Calculated properties

Si(111) with one H bonded to every outermost Si atom, etch step (*Si)SiCl3 → *SiCl + SiCl2(g) (SiCl2 leaving; once the site has reacted with 2 HCl), 1.15 nm² supercell / HSE06-D3(BJ)//r2SCAN+rVV10 with a CCSD(T) cluster correction (remark: r2SCAN+rVV10 missed its lab check on barriers) / kinetic barrier 2.08 eV / reverse barrier height referenced to the adsorbed products 0.68 eV / max_(i<j) (E_j − E_i) along the reaction path, including desorption 2.08 eV
Si0.5Ge0.5(100)-(2×1), with one H on each dimer atom, reaction Si-H* + SiMe3(NMe2) → Si-NMe2* + SiHMe3 (SiMe3(NMe2) = (dimethylamino)trimethylsilane), 1.22 nm² cell / optB88-vdW//r2SCAN+rVV10 (remark: r2SCAN+rVV10 missed its lab check on barriers; one random arrangement of the alloy) / E_a from the adsorbed state 1.29 eV / ΔE‡ relative to the separated reactants 0.67 eV
OH-terminated amorphous SiO2 (4.1 OH nm⁻²), reaction O-H* + Si2H6 → O-SiH2(SiH3)* + H2, surface cell area 1.45 nm² / r2SCAN+rVV10 (remark: this method missed its lab check on barriers; one patch of a glass that a learned potential made; the slab has a lower form) / E_a from the adsorbed state 1.56 eV / ΔE‡ relative to the separated reactants 1.05 eV
OH-terminated amorphous Al2O3 (7.2 OH nm⁻²), reaction O-H* + Ru(tmm)(CO)3 → O-Ru(CO)3(tmm·H)* (Ru(tmm)(CO)3 = tricarbonyl(trimethylenemethane)ruthenium), surface cell area 1.11 nm² / r2SCAN+rVV10 (remark: this method missed its lab check on barriers; a lower path may exist; one patch of a glass that a learned potential made; the slab has a lower form) / E_a from the adsorbed state 1.00 eV / ΔE‡ relative to the separated reactants 0.22 eV
hydroxylated anatase TiO2(001), with 4.7 terminal OH per nm², reaction O-H* + ZnEt2 → O-ZnEt* + C2H6 (first ligand exchange), 1.28 nm² cell / rev-vdW-DF2//r2SCAN+rVV10 (remark: r2SCAN+rVV10 missed its lab check on barriers) / activation barrier from the adsorbed state 0.32 eV / ΔE_TS with reactants at infinite separation as reference -0.18 eV / E_b,rev referenced to the adsorbed products 1.61 eV / ΔE‡_overall, largest rise from any state to a subsequent one, desorption step included 0.32 eV
hydroxylated monoclinic ZrO2(-111) with 4.5 bridging OH nm⁻², reaction C3H9Si* + H2 → C3H10Si + H* at a full inhibitor layer of (dimethylamino)trimethylsilane (bound by SiMe3(NMe2) + H* → SiC3H9* + C2H7N; 3.0 per nm²), surface cell area 1.33 nm² / rev-vdW-DF2//r2SCAN+rVV10 (remark: r2SCAN+rVV10 missed its lab check on layers' densities and losses) / E_a from the adsorbed state 2.10 eV / ΔE‡ relative to the separated reactants 2.06 eV / reaction energy to the adsorbed products, relative to the separated reactants 0.84 eV / reaction energy including product desorption, relative to the separated reactants 1.41 eV / desorption energy of the gaseous by-product 0.57 eV
Ru(0001) with 6.0 Cl per nm² on its terrace, etch step *RuCl3 + *Cl → RuCl4(g) (the Ru is an adatom, and takes Cl from the terrace), 1.01 nm² cell / rev-vdW-DF2//r2SCAN+rVV10 (remark: not checked against measurements) / kinetic barrier 0.00 eV / reverse barrier height referenced to the adsorbed products 0.41 eV
a-Si3N4 with 4.3 NH2/nm² and 4.3 NH/nm², reaction N-H* + Hf(NEtMe)4 → N-Hf(NEtMe)3* + HNEtMe (Hf(NEtMe)4 = tetrakis(ethylmethylamido)hafnium) at a full inhibitor layer of acetic acid (bound by AcOH + NH2* → C2H3O2* + NH3; 4.3 per nm²), less one molecule per cell,, surface cell area 1.16 nm² / r2SCAN+rVV10 (remark: not checked against measurements; crowded by its periodic images; its edge-sharing tetrahedra may be unusually reactive; one patch of a glass that a learned potential made; the slab has a lower form) / E_a from the adsorbed state 1.28 eV
fluorinated wurtzite ZnO(0001), with 5.6 bridging F per nm², etch step *ZnF2 + *O + HF(g) + H2O(g) → *ZnF2-F + *O-H + H2O(g) (HF splitting its H-F bond over ZnF2 and O, with H2O as the proton's relay), 1.08 nm² cell / r2SCAN+rVV10 (remark: not checked against measurements; a higher saddle may lie on the way; the barrier may be largely the molecule's release from another site; the polar slab has an unscreened field) / intrinsic activation energy (relative to the adsorbed reactant) 1.19 eV / saddle-point energy relative to the separated reactants -0.99 eV
Cu2O(100) with 5.6 bridging OH per nm² (a model of copper's native oxide), reaction C4H12NSi* + H2O → C4H13NOSi + H* at a full inhibitor layer of bis(dimethylamino)dimethylsilane (bound by SiMe2(NMe2)2 + H* → SiC4H12N* + C2H7N; 1.4 per nm²), 1.43 nm² cell / rev-vdW-DF2//r2SCAN+rVV10 (remark: r2SCAN+rVV10 missed its lab check on layers' densities and losses) / E_a from the adsorbed state 1.68 eV / ΔE‡ relative to the separated reactants 1.12 eV / reaction energy to the adsorbed products, relative to the separated reactants -0.14 eV / reaction energy including product desorption, relative to the separated reactants 0.78 eV / desorption energy of the gaseous by-product 0.91 eV
clean Ge(001)-2×1, strained by +1.5% in its plane, reaction GeH4(g) → GeH3* + H* (dissociative adsorption) at the two atoms of one dimer (bare Ge and bare Ge), 2.64 nm² cell / RPBE//r2SCAN+rVV10 (remark: r2SCAN+rVV10 missed its lab check on barriers) / activation barrier from the adsorbed state 0.51 eV / ΔE_TS with reactants at infinite separation as reference 0.69 eV / energy barrier of the reverse step 1.66 eV / overall barrier height, largest energy difference between any state and a later, higher one 0.69 eV
H-covered Ge(110), reaction H* + H* → H2(g) (recombinative desorption) at two top atoms that surface each other across a trough (Ge-H and Sn-H), 1.36 nm² cell / rev-vdW-DF2//r2SCAN+rVV10 (remark: r2SCAN+rVV10 missed its lab check on barriers) / ΔE‡ 0.93 eV / E_b,rev referenced to the adsorbed products 0.11 eV / ΔE‡_overall, largest rise from any state to a subsequent one, desorption step included 0.93 eV
AlN(0001), with NH2 on three in four of the top Al atoms and NH3 on the rest, reaction Ru(tmm)(CO)3 → Ru(tmm)(CO)2* + CO (Ru(tmm)(CO)3 = tricarbonyl(trimethylenemethane)ruthenium), 1.00 nm² cell / HSE06-D3(BJ)//r2SCAN+rVV10 (remark: r2SCAN+rVV10 missed its lab check on barriers; the polar slab has an unscreened field; the saddle may be that of another motion) / E_a from the adsorbed state 1.92 eV / ΔE‡ relative to the separated reactants 1.38 eV
OH-terminated amorphous HfO2 (6.7 OH nm⁻²), reaction O-H* + SiMe3(OMe) → O-SiMe3* + MeOH (SiMe3(OMe) = methoxytrimethylsilane), surface cell area 1.19 nm² / HSE06-D3(BJ)//r2SCAN+rVV10 (remark: r2SCAN+rVV10 missed its lab check on barriers; one patch of a glass that a learned potential made) / E_a from the adsorbed state 1.12 eV / ΔE‡ relative to the separated reactants -0.27 eV
otherwise H-covered 4H-SiC(000-1) with bilayer steps, reaction PH2* → PH* + H* (decomposition of an adsorbed fragment; the group's H moves to a surface Si atom that is two bonds from its site) at two neighbouring atoms of a step's edge (Si-PH2 and bare Si), 2.62 nm² cell / rev-vdW-DF2//r2SCAN+rVV10 (remark: r2SCAN+rVV10 missed its lab check on barriers) / ΔE‡ 0.35 eV / energy barrier of the reverse step 0.59 eV
clean (001)-oriented slab of monoclinic WO3, ligand transfer O* + SOCl2 → O-SOCl* + Cl*, which hands Cl to a top W atom (originally bonded to 5 O), 1.08 nm² supercell / r2SCAN+rVV10 (remark: not checked against measurements) / intrinsic activation energy (relative to the adsorbed reactant) 0.80 eV / saddle-point energy relative to the separated reactants -0.09 eV / maximum energy climb along the reaction path, from any state to a later one 0.80 eV
hydroxylated bixbyite In2O3(111), OH_br density = 3.4 nm⁻² (br = bridging), reaction O-H* + ZnMe2 → O-ZnMe* + CH4 (first ligand exchange), 1.78 nm² supercell / RPBE//r2SCAN+rVV10 (remark: r2SCAN+rVV10 missed its lab check on barriers) / activation barrier from an intermediate 0.83 eV / ΔE_TS with reactants at infinite separation as reference 0.92 eV / E_b,rev referenced to the adsorbed products 0.92 eV / ΔE‡_overall, largest rise from any state to a subsequent one, desorption step included 0.93 eV
adsorbate-free Ta(110), etch step HF(g) → F (on 3 Ta) + H (on 3 Ta) (HF breaking its H-F bond), 1.23 nm² supercell / r2SCAN+rVV10 (remark: not checked against measurements; no saddle was found) / E_a from the initial state of the path 0.00 eV
monolayer h-BN, etch step ClF3(g) → ClF2 (near the surface, with no covalent bond to it) + F (on 1 B), where the ClF2 is held as an anion (ClF3 breaking its Cl-F bond), 1.35 nm² cell / RPBE//r2SCAN+rVV10 (remark: not checked against measurements; a spin crossing wasn't calculated; its electronic state is in doubt) / energy barrier from the adsorbed reactants to the transition state 0.63 eV / saddle-point energy relative to the separated-reactant asymptote 0.71 eV / E_a (reverse) 0.34 eV / ΔE‡_overall (maximum of E_j − E_i with state j after state i) 0.71 eV
otherwise bare GaN(10-10), reaction CH3* → CH2* + H* (decomposition of an adsorbed fragment; the group's H moves to a surface N atom that is three or more bonds from its site, and its C atom bonds to a surface Ga atom that is two bonds from its site) at two bonded surface atoms (Ga-CH3 and N-H), 1.32 nm² supercell / HSE06-D3(BJ)//r2SCAN+rVV10 (remark: r2SCAN+rVV10 missed its lab check on barriers) / ΔE‡ 2.38 eV / energy barrier of the reverse step 2.20 eV
adsorbate-free Mo(110), reaction GaMe3 → GaMe2* + Me* (dissociative adsorption), 1.12 nm² supercell / RPBE//r2SCAN+rVV10 (remark: r2SCAN+rVV10 missed its lab check on barriers) / activation barrier from the adsorbed state 0.07 eV / ΔE_TS with reactants at infinite separation as reference -0.20 eV / energy barrier of the reverse step 1.00 eV